DFT results

* Fr2BaAm2O7 (I4/mmm, #139): r²SCAN in-plane (ab) electron effective mass 2.7 m0
* BaSrCaBr6 (P-31c, #163): r²SCAN+rVV10 Ba 5p orbital occupancy per atom 6.0, DOS-weighted average of E − E_VBM over occupied Ba 5p states -11.12 eV, Br 4p orbital occupancy per atom 5.8, DOS-weighted average of E − E_VBM over occupied Br 4p states -0.99 eV
* MgRuAs (P-62m, #189): r²SCAN Ru–As nearest-neighbor distance 2.47 Å, Mg–As nearest-neighbor distance 2.69 Å
* cesium peroxide (Cs2O2) (Immm, #71): r²SCAN+rVV10 C44 0.8 GPa, C55 4.7 GPa, C66 10.0 GPa